Calculated properties

Calculations on GaSeH in P1 with r2SCAN+D3(BJ) yield a lowest ω_opt(Γ) (< 0 if imaginary) of 43.76 1/cm.
Calculations on B20 cobalt monogermanide with MACE-MPA-0 (machine-learned potential) yield a lowest ω_opt(Γ) (< 0 if imaginary) of 127.5 1/cm.